{"compound": "NiSe3O9", "space_group": "Cc", "method": "r2SCAN+U shifted to the HSE06 gap", "refractive index at 589 nm approximately along c*": 1.90, "refractive index for 589 nm light polarised parallel to the b-axis": 1.91, "principal refractive index at 589 nm (5° from a)": 1.93}
{"compound": "RhNi5Ti2", "space_group": "Pbam", "method": "r²SCAN", "ħω_p [eV]": 2.97, "root mean square (RMS) electron velocity on the Fermi surface [×10⁵ m/s]": 2.86, "ρ·λ [×10⁻¹⁶ Ω m²]": 21.6, "smallest principal plasma frequency [eV]": 2.84, "highest plasma frequency ω_p in any direction [eV]": 3.18, "ρλ product along the best axis [×10⁻¹⁶ Ω m²]": 18.5}
{"compound": "stannite-type SnCoCu2S4", "method": "r²SCAN", "abs(C_Q) for Co [MHz]": 16.1, "frequency of the uppermost Co NQR line [MHz]": 3.46, "zz component of the Sn electric-field-gradient tensor in its principal axis system [×10²¹ V/m²]": 1.71, "asymmetry parameter of the electric field gradient at Sn": 0.06, "zz component of the S electric-field-gradient tensor in its principal axis system [×10²¹ V/m²]": 11.0, "asymmetry parameter of the electric field gradient at S": 0.17}
{"compound": "AgRaF6", "space_group": "R-3m", "method": "r²SCAN", "real dielectric function ε_1(633 nm)": 4.5, "ε_2 at 633 nm": 0.34}
{"compound": "Cu4PdMg", "space_group": "F-43m", "method": "r²SCAN", "R(450 nm) [%]": 62, "R(550 nm) [%]": 66, "R(633 nm) [%]": 64, "R(650 nm) [%]": 64}
{"compound": "CuCePbSe4", "space_group": "P2_1/m", "method": "r²SCAN", "Cu 3d orbital occupancy per atom": 9.6, "normalized first moment of the occupied Cu 3d projected density of states about E_F [eV]": -2.38, "Se 4p orbital occupancy per atom": 4.5, "normalized first moment of the occupied Se 4p projected density of states about E_F [eV]": -2.66}
{"compound": "Ni12AgSb3", "space_group": "P4/mmm", "method": "r²SCAN", "ħω_p [eV]": 2.26, "root mean square (RMS) electron velocity on the Fermi surface [×10⁵ m/s]": 2.27, "ρ·λ [×10⁻¹⁶ Ω m²]": 25.4, "smallest principal plasma frequency [eV]": 1.76, "highest plasma frequency ω_p in any direction [eV]": 2.47, "ρλ product along the best axis [×10⁻¹⁶ Ω m²]": 20.4}
{"compound": "Rb5SbS4Br2", "space_group": "Amm2", "method": "r2SCAN+rVV10 shifted to the HSE06 gap", "static refractive index n(0)": 1.78, "optical permittivity ε_opt": 3.17, "RI at 589 nm": 1.83, "Δn(λ → ∞)": 0.013, "Δn at 589 nm": 0.012, "Abbe no.": 20}